Computed values

Calculations on Ba3SrO4 (space group Amm2) with MACE-MPA-0 (machine-learned potential) yield a volume of 27.3 Å³ per atom. Calculations on AlGeNO2 (space group Imma) with TM yield a formation energy of -1.31 eV per atom.